r2SCAN gives a-ZrAlON (28.6 at.% Zr, 8.5 at.% Al, 48.4 at.% O and 14.5 at.% N) (remark: a learned potential made the glass) a static dielectric constant ε0 of 21.6.

r2SCAN predicts that amorphous Ge-doped HfO₂ (8 cation % Ge) (remark: a learned potential made the glass) has a static dielectric constant ε0 of 18.2.

r2SCAN predicts that a-ITZO (Zn:In:Sn = 50:40:10) (remark: a learned potential made the glass) has a static dielectric constant ε0 of 15.2.

r2SCAN predicts that amorphous silicon boron oxide (Si₀.₇₅B₀.₂₅O₁.₈₇₅) (remark: a learned potential made the glass) has a static dielectric constant ε0 of 3.63.

r2SCAN predicts that a-AlSiCaON (26.5 at.% Al, 11.9 at.% Si, 5.7 at.% Ca, 28.4 at.% O and 27.3 at.% N) (remark: a learned potential made the glass) has a static dielectric constant ε0 of 9.66.

r2SCAN gives a-SiMgYBON (24.1 at.% Si, 6.6 at.% Mg, 4.3 at.% Y, 3.9 at.% B, 48.8 at.% O and 12.2 at.% N) (remark: a learned potential made the glass) a static dielectric constant ε0 of 7.40.

r2SCAN gives amorphous Ba40Al35Si25 oxide (remark: a learned potential made the glass) a static dielectric constant ε0 of 10.4.

r2SCAN gives amorphous hafnium tantalum silicon oxide (Hf₀.₇₄Ta₀.₁₄Si₀.₁₂O₂.₀₇) (remark: a learned potential made the glass) a static dielectric constant ε0 of 16.9.